Simulation summary

C13H17N3OS (P-1) by r2SCAN+rVV10 => 2p-projected electron count per C site in the occupied bands 2.7, mean energy of the filled carbon 2p states measured from the valence band edge -5.44 eV, 1s-projected electron count per H site in the occupied bands 0.7, mean energy of the filled hydrogen 1s states measured from the valence band edge -5.64 eV, 2p-projected electron count per O site in the occupied bands 4.2, mean energy of the filled oxygen 2p states measured from the valence band edge -4.03 eV
Ag5GaAl6 (C2/m) by DFT-r2SCAN => 4d-projected electron count per Ag site in the occupied bands 9.7, normalized first moment of the occupied Ag 4d projected density of states about E_F -5.80 eV, 4s-projected electron count per Ga site in the occupied bands 1.2, normalized first moment of the occupied Ga 4s projected density of states about E_F -6.17 eV, 4p-projected electron count per Ga site in the occupied bands 2.2, normalized first moment of the occupied Ga 4p projected density of states about E_F -4.35 eV
VMo2Cr6 (C2/m) by DFT-r2SCAN => 3d-projected electron count per V site in the occupied bands 3.9, normalized first moment of the occupied V 3d projected density of states about E_F -1.60 eV, 4d-projected electron count per Mo site in the occupied bands 5.4, normalized first moment of the occupied Mo 4d projected density of states about E_F -2.44 eV, 3d-projected electron count per Cr site in the occupied bands 5.0, normalized first moment of the occupied Cr 3d projected density of states about E_F -2.12 eV
C8H34Co4N4O18P6 (P-1) by r2SCAN+rVV10 => 2p-projected electron count per C site in the occupied bands 2.9, mean energy of the filled carbon 2p states measured from the valence band edge -6.43 eV, 3p-projected electron count per P site in the occupied bands 1.5, mean energy of the filled phosphorus 3p states measured from the valence band edge -6.97 eV, 2p-projected electron count per O site in the occupied bands 5.1, mean energy of the filled oxygen 2p states measured from the valence band edge -4.50 eV
PtAuBi (F-43m) by DFT-r2SCAN => 5d-projected electron count per Pt site in the occupied bands 9.1, normalized first moment of the occupied Pt 5d projected density of states about E_F -3.16 eV, 5d-projected electron count per Au site in the occupied bands 9.7, normalized first moment of the occupied Au 5d projected density of states about E_F -4.06 eV, 6s-projected electron count per Bi site in the occupied bands 1.9, normalized first moment of the occupied Bi 6s projected density of states about E_F -11.08 eV
Mg5Cu (C2/m) by DFT-r2SCAN => 3d-projected electron count per Cu site in the occupied bands 9.9, normalized first moment of the occupied Cu 3d projected density of states about E_F -3.30 eV
KAg(NO3)2 (P21/c) by DFT-r2SCAN => 3p-projected electron count per K site in the occupied bands 6.0, mean energy of the filled potassium 3p states measured from the valence band edge -11.98 eV, 4d-projected electron count per Ag site in the occupied bands 9.9, mean energy of the filled silver 4d states measured from the valence band edge -1.16 eV, 2p-projected electron count per N site in the occupied bands 1.8, mean energy of the filled nitrogen 2p states measured from the valence band edge -8.37 eV
Zr6RhCu5 (Cmmm) by DFT-r2SCAN => 4d-projected electron count per Zr site in the occupied bands 3.2, normalized first moment of the occupied Zr 4d projected density of states about E_F -2.13 eV, 4d-projected electron count per Rh site in the occupied bands 8.3, normalized first moment of the occupied Rh 4d projected density of states about E_F -3.23 eV, 3d-projected electron count per Cu site in the occupied bands 9.6, normalized first moment of the occupied Cu 3d projected density of states about E_F -3.37 eV